| formula | symmetry | case | functional | result |
|---|---|---|---|---|
| Ir | Fm-3m | cleavage along a (111) plane doped with Re at Ir sites, Re coverage 3.91 atoms nm⁻² or 1 per 4 primitive 1×1 cells, no net cell charge, cleavage through a 2.22 Å interlayer gap | DFT (r2SCAN) | traction (at a rigid opening of 0.25 Å) 38.8 GPa; traction (at a rigid opening of 0.45 Å) 44.8 GPa; traction (at a rigid opening of 0.65 Å) 41.2 GPa; traction (at a rigid opening of 0.9 Å) 32.4 GPa; traction (at a rigid opening of 1.4 Å) 16.2 GPa; traction (at a rigid opening of 2.2 Å) 4.44 GPa |
| TiN | Fm-3m | cleavage along a (100) plane doped with Mn at Ti sites, Mn coverage 2.79 nm⁻², i.e. 1 per 4 surface primitive cells, neutral supercell, 2.12 Å interplanar spacing at the cut, both fracture faces terminated by Ti and N | DFT (r2SCAN) | traction (at a rigid opening of 0.25 Å) 27.1 GPa; traction (at a rigid opening of 0.38 Å) 29.2 GPa; traction (at a rigid opening of 0.45 Å) 28.9 GPa; traction (at a rigid opening of 0.65 Å) 25.1 GPa; traction (at a rigid opening of 0.9 Å) 18.2 GPa; traction (at a rigid opening of 1.4 Å) 7.88 GPa |